1. CoPt2NiSi2 [R3m], (11-20) surface, 3.8 Å film: DFT-PBEsol surface energy per unit area 2.1 J m⁻²
2. PdAuSn8 [C222], (010) surface, 17.6 Å film: WC (remark: doubtful: it includes the strain energy of another functional's geometry) surface energy per unit area 0.5 J m⁻²
3. HfO4Sn(010) surface [Cmmm, #65], film thickness 10.4 Å: r2SCAN+rVV10 surface energy per unit area 1.7 J m⁻²
4. NiPd(001) surface [C2/m, #12], film thickness 4.3 Å: DFT-PBEsol surface energy per unit area 2.1 J m⁻²
5. ordered Sn0.5Ge1.5Pb(100) surface [I-4m2, #119], film thickness 4.5 Å: PET-OMat-S (machine-learned potential) surface energy per unit area 0.5 J m⁻²
6. TaO2 (tantalum dioxide) [I41/amd, #141], (110)-oriented surface, film thickness 7.1 Å: DFT (r2SCAN) surface energy per unit area 2.0 J m⁻²
7. As2Ga2InP(100) surface [I-4m2, #119], film thickness 4.0 Å: DFT-PBE (remark: doubtful: it includes the strain energy of another functional's geometry) surface energy per unit area 0.4 J m⁻²
8. TiAl3-type Pd3Ta(100) surface, film thickness 3.9 Å: PET-MAD-S 1.6 (machine-learned potential) surface energy per unit area 2.1 J m⁻²
9. Au (gold), (111)-oriented surface, film thickness 4.7 Å: EAM (force field) surface energy per unit area 0.7 J m⁻² [experiment: Au (fcc, Fm-3m): mean surface energy = 1.4 J/m² (solid surface tension)]
10. AgSiY(10-10) surface [P-62m, #189], film thickness 18.0 Å: DFT-PBEsol surface energy per unit area 1.7 J m⁻²
11. FeMnNi2(100) surface [I-4m2, #119], film thickness 7.0 Å: DFT-PBEsol (remark: not the ground state) surface energy per unit area 2.6 J m⁻²
12. YB6 (yttrium hexaboride) [Pm-3m, #221], (111)-oriented surface, film thickness 11.7 Å: DFT (r2SCAN) surface energy per unit area 1.4 J m⁻²
13. AgCuNiSn(100) surface [Pmn21, #31], film thickness 8.9 Å: DFT-PBE surface energy per unit area 0.8 J m⁻²
14. C54 titanium digermanide(100) surface, film thickness 6.3 Å: optB88-vdW (remark: doubtful: it includes the strain energy of another functional's geometry) surface energy per unit area 1.6 J m⁻²
15. FeB2 (iron diboride) [Pnma, #62], (100)-oriented surface, film thickness 11.9 Å: DFT (r2SCAN) surface energy per unit area 2.8 J m⁻²
16. β-cobalt(110) surface, film thickness 6.1 Å: DFT-PBEsol surface energy per unit area 2.9 J m⁻² [experiment: Co (Fm-3m): mean surface energy = 2.282 J/m² (high temperature, near melting point)]
17. B11 AgTi(100) surface, film thickness 7.2 Å: PET-OMat-S (machine-learned potential) surface energy per unit area 1.5 J m⁻²
18. ordered PtGe0.5Si0.5(010) surface [Pmn21, #31], film thickness 11.6 Å: rSCAN (remark: doubtful: it includes the strain energy of another functional's geometry) surface energy per unit area 1.3 J m⁻²
19. vacancy-ordered double perovskite cesium platinum iodide(111) surface, film thickness 19.5 Å: DFT (r2SCAN) surface energy per unit area 0.1 J m⁻²
20. C40 chromium disilicide(0001) surface [P6222, #180], film thickness 6.4 Å: BLYP (remark: doubtful: it includes the strain energy of another functional's geometry) surface energy per unit area 1.2 J m⁻²
21. AlAs2Ga2P(010) surface [Imm2, #44], film thickness 6.0 Å: DFT (LDA) (remark: doubtful: it includes the strain energy of another functional's geometry) surface energy per unit area 0.9 J m⁻²
22. Pd2Pt3(10-11) surface [R-3m, #166], film thickness 9.5 Å: DFT-PBEsol surface energy per unit area 2.1 J m⁻²
23. Pd2Ni3 [Immm], (001) surface, 13.3 Å film: DFT-PBEsol surface energy per unit area 1.9 J m⁻²
24. ClCsO3(100) surface [Pmn21, #31], film thickness 6.6 Å: DFT-PBEsol (remark: doubtful: it includes the strain energy of another functional's geometry) surface energy per unit area 0.1 J m⁻²
25. zinc-blende aluminum phosphide(110) surface, film thickness 11.7 Å: PBE+D3(BJ) surface energy per unit area 1.2 J m⁻²
26. CoAgAl [P3m1], (11-20) surface, 5.6 Å film: MACE-MPA-0 (machine-learned potential) surface energy per unit area 1.1 J m⁻²
27. CaF2-type nickel disilicide(111) surface, film thickness 9.3 Å: DFT (LDA) surface energy per unit area 1.3 J m⁻²
28. ordered Hf0.5Ti0.5O2(100) surface [Pmn21, #31], film thickness 5.8 Å: DFT-PBE (remark: doubtful: it includes the strain energy of another functional's geometry) surface energy per unit area 0.4 J m⁻²
29. Ir4Pd(100) surface [C2/m, #12], film thickness 11.9 Å: DFT-PBE surface energy per unit area 2.4 J m⁻²
30. MoW6(110) surface [C2/m, #12], film thickness 13.0 Å: DFT-PBEsol surface energy per unit area 3.8 J m⁻²
31. NbO5V(010) surface [Cm, #8], film thickness 9.2 Å: r2SCAN+rVV10 surface energy per unit area 0.8 J m⁻²
32. NiPtSi2(100) surface [Pmn21, #31], film thickness 3.5 Å: DFT-PBE (remark: doubtful: it includes the strain energy of another functional's geometry) surface energy per unit area 1.7 J m⁻²